First-principles data

Q: What does DFT-r2SCAN give for CsZnVF6 [Imma]?
A: The conduction band edge spin splitting is 0.00 eV.

Task: estimate the DFT-r2SCAN result for OsLiO2F2 [P21212, orthorhombic].
Answer: maximum atomic magnetic moment μ_max 0.91 μ_B, Js 0.00 T and energy of the lowest non-ferromagnetic order relative to the ferromagnetic state -146 meV per magnetic atom

Q: What does r2SCAN+U give for RuMnF6 [R-3, rhombohedral]?
A: The ρ is 4.23 g/cc and the decomposition energy ΔEd (compound minus competing phases) is -60 meV atom⁻¹.

Q: What does r2SCAN+rVV10 give for RuNiLiF6 [P312, trigonal]?
A: The average volume per atom is 10.5 Å³/atom.

Q: What does r2SCAN+rVV10 give for copper bismuth oxide [I422, tetragonal]?
A: The calculated energy band gap is 0.00 eV.
In the lab, Bi2CuO4 (P4/ncc) shows a band gap of 1.7 eV.

Task: estimate the DFT-HSE06 result for ordered Mg1.5Zn1.5As2 [P3m1, trigonal].
Answer: calculated lowest direct bandgap 1.56 eV

Task: estimate the DFT-PBE result for OsSr2O6 [Fm-3m, cubic].
Answer: E_form -1.84 eV/atom

Q: What does DFT-r2SCAN give for Zn2CaSi2 [I4/mmm, tetragonal]?
A: The compression modulus is 77 GPa.

Q: What does DFT-HSE06 give for Lu10O23Se4 [P1, triclinic]?
A: The calculated lowest direct bandgap is 5.15 eV, the ρ is 7.57 g/cc and the decomposition energy ΔEd (compound minus competing phases) is 80 meV atom⁻¹.

Q: What does DFT-r2SCAN give for SrBeCm2O5 [C2, monoclinic]?
A: The average volume per atom is 12.7 Å³/atom.

Q: What does DFT-r2SCAN give for MnCaSb2 [P4/nmm, tetragonal]?
A: The calculated energy band gap is 0.00 eV.

Task: estimate the DFT-r2SCAN result for Li3Ga2H8(BH4) [C2].
Answer: ρ 1.56 g/cc, decomposition energy ΔEd (compound minus competing phases) 19 meV atom⁻¹ and cohesive energy Ec 2.69 eV/atom

Task: estimate the DFT-r2SCAN result for C14 Laves phase BaNa2.
Answer: net magnetic moment μ 0.00 Bohr magnetons per atom

Q: What does r2SCAN+rVV10 give for CsLaCu2Se4 [Pc]?
A: The E_form is -1.08 eV/atom.

Q: What does DFT-r2SCAN give for strontium dithionate [P21/c, monoclinic]?
A: The calculated energy band gap is 6.41 eV.

Task: estimate the DFT-r2SCAN result for Fe9Ti7Si2 [R-3m, rhombohedral].
Answer: ρ 6.22 g/cc, decomposition energy ΔEd (compound minus competing phases) 45 meV atom⁻¹, cohesive energy Ec 5.03 eV/atom and electronic density of states at the Fermi level N(EF) 0.51 per eV per atom